formula	symmetry	system	functional	result
Cs6GaSb3	P21/m	(10-1)-oriented surface, Cs termination above 2 Cs, Sb, Cs and 2 Sb, from the bulk band edges	HSE06	E_vac − E_CBM 0.78 eV
Al2Ca4O11Si2	C2	neutral Si vacancy defect, silicon-rich environment	r²SCAN	unrelaxed defect formation energy 15.49 eV; total magnetic moment change ΔM 2 μ_B